Simulation summary

* In2Al2NAs3 (Amm2, no. 38), neutral indium monovacancy (V(In)) (next to 2 As and 2 N), 32-atom cell: r2SCAN-L N(E) within ~0.4 eV of E_F 0.346 states/eV per atom
* Y3Fe2B2N3 (I4/mmm, no. 139): PBEsol N(E) within ~0.4 eV of E_F 0.291 states/eV per atom, near-E_F spin polarization -19.12 %, largest local magnetic moment (spin contribution) 1.341 Bohr magnetons